InGaN2 (space group R-3m), (11-20) surface, 4.7 Å film | DFT (PBE) (remark: doubtful: it includes the strain energy of another functional's geometry) | surface formation energy: 1.47 J/m2
NiFeB2 (010) (space group Pmn21), 10.2 Å thin film | SevenNet-0 (machine-learned potential) | surface formation energy: 1.55 J/m2
AlGaHgO4 (11-20) (space group R3m), 6.3 Å thin film | DFT (PBEsol) | surface formation energy: 0.57 J/m2
InBAlAs3 (100) (space group Imm2), 9.6 Å thin film | revPBE+D3(BJ) (remark: doubtful: it includes the strain energy of another functional's geometry) | surface formation energy: 0.87 J/m2